Computed values

1. tetragonal Mo₂CrB₂ (P4/mbm, #127): r2SCAN highest magnetic moment on any atom 1.27 μB, saturation magnetisation μ_0M_s 0.00 T, modulus of the electron spin polarization P(E_F) 0.00 %, energetic preference for ferromagnetism over the lowest-lying alternative ordering -25 meV per magnetic atom
2. orthorhombic MoRu₂ (Cmcm, #63): Meep, on r2SCAN photomask dense-line image contrast 90.8 %, best focus (BF) difference between two pitches on the photomask 14.4 nm
3. Cd2SnSiAs4 (I-4): r2SCAN κ_lat along the a axis at 300 K from the phonon Boltzmann equation in r2SCAN 6.37 W m⁻¹ K⁻¹, phonon thermal conductivity along b at 300 K from r²SCAN Boltzmann transport calculations 6.37 W m⁻¹ K⁻¹, lattice thermal conductivity along [001] at 300 K obtained by solving the BTE with r2SCAN force constants 5.86 W m⁻¹ K⁻¹, cutoff MFP giving half of the total lattice thermal conductivity at 300 K by the BTE with the r2SCAN meta-GGA 220.3 nm, isotopically pure average lattice thermal conductivity at 300 K (r2SCAN, BTE) 6.29 W m⁻¹ K⁻¹, 4-phonon to total scattering rate ratio for heat-carrying modes (phonon BTE, r2SCAN, 300 K) 13.0 %
4. cubic Pb₂MgWO₆ (Fm3̄m, #225): G0W0 with spin-orbit coupling calculated VBM–CBM gap 3.62 eV
5. FeSi-type MnSi, j: 1.1, double counting: fixed, bands: r2scan, kelvin: 600: r2SCAN+DMFT at 600 K with J = 1.1 eV and a fixed double counting, paramagnetic, with an assumed rate for phonons electrical resistivity ρ of the paramagnetic phase at 600 K from DMFT 212 μΩ cm
6. cubic Cs₂NaSbCl₆: r2SCAN+rVV10 bulk modulus 24 GPa
7. tetragonal EuGd₂S₄ (I4̄2d, #122): r2SCAN bulk modulus 71 GPa
8. monoclinic Ba₂GeAs₂ (P2₁/c, #14): r2SCAN optical permittivity ε_opt 9.98, minimum optical phonon frequency at q = 0 52 cm^-1, wavenumber of the highest vibrational mode at the Brillouin zone center with TO–LO splitting 279 cm^-1, largest principal static dielectric constant 19.37
9. monoclinic SrSiN₂ (P2₁/c, #14), (100) surface: r2SCAN+rVV10 ionization potential 2.34 eV
10. tetragonal Sr₂GaTaO₆ (I4/m, #87), gap: HSE06, wavelength: 589, thickness: 500: an independent-particle absorption spectrum (r2SCAN, shifted to HSE06's gap) calculated optical absorption edge minus bandgap 0.20 eV, refractive index at 589 nm 2.02, birefringence (λ = 589 nm) 0.007
11. monoclinic Ni₂Sb₃Te (Pm, #6): r2SCAN+rVV10 calculated VBM–CBM gap 0.00 eV
12. SrMg2N2 (P-3m1): r2SCAN ρ_calc 3.80 g/cm³, formation energy with respect to competing phases -30 meV atom⁻¹, cohesive energy (E_coh) 3.83 eV per atom